Computed values

With DFT (LDA), we obtain for Cs3In3P2 in R-3m (remark: doubtful: it includes the strain energy of another functional's geometry) an E_form of -0.2 eV per atom.
Calculations on Sn2SeTe in P4/mmm, #123 with DFT (r2SCAN) yield an E_form of -0.3 eV per atom.
With LAK, we obtain for Mo3Ag in Pm-3n (remark: doubtful: it includes the strain energy of another functional's geometry) an E_form of 0.6 eV per atom.
Calculations on Ir3AgCu2Al2 in Pmmm with AM05 (remark: doubtful: it includes the strain energy of another functional's geometry) yield an E_form of -0.3 eV per atom.
With DFT (LDA), we obtain for TiTaMoCo in F-43m an E_form of -0.3 eV per atom.
Calculations on Hf2ZrVSe8 in C2/m with r2SCAN+rVV10 yield an E_form of -1.3 eV per atom.
With DFT (r2SCAN), we obtain for Hg5SSeTe3 in R3m, #160 an E_form of -0.2 eV per atom.
Calculations on divanadium phosphide (V2P) in Pnma, #62 with DFT (PBEsol) yield an E_form of -0.9 eV per atom.
Calculations on HfPtSnS6 in Cm with r2SCAN+D3(BJ) yield an E_form of -1.0 eV per atom.
With revTPSS, we obtain for Na2PbMnP2O8 in P-3m1, #164 (remark: doubtful: it includes the strain energy of another functional's geometry) an E_form of -2.0 eV per atom.
Calculations on Hf2InP in P63/mmc with TPSS (remark: doubtful: it includes the strain energy of another functional's geometry) yield an E_form of -0.8 eV per atom.
Calculations on Ba2SrY3Ag3In3 in Imm2, #44 with hybrid DFT (HSE06) yield an E_form of -0.3 eV per atom.